First-principles data

* GaN (10-10) surface, otherwise clean, reaction H* + H* → H2(g) (recombinative desorption) at two bonded surface atoms (Al-H and N-H), 1.32 nm² cell: r2SCAN+rVV10 qB(reacting Al, TS) 2.48 e, qB(reacting N, TS) -1.83 e
* amorphous Al2O3 surface with an OH density of 7.2 nm⁻², reaction [CH3S]* + MoCl5 → Cl* + [CH3S]MoCl4 at a full inhibitor layer of methanethiol (bound by MeSH + OH* → CH3S* + H2O; 4.5 per nm²), less one molecule per cell,, 1.11 nm² cell: r2SCAN+rVV10 (remark: an unconfirmed saddle; one patch of a glass that a learned potential made; the slab has a lower form) QTAIM charge of the reacting Al atom at the transition state 2.57 e, QTAIM charge of the reacting S atom at the transition state -0.44 e, QTAIM charge of the reacting Mo atom at the transition state 2.01 e, QTAIM charge of the reacting Cl atom at the transition state -0.65 e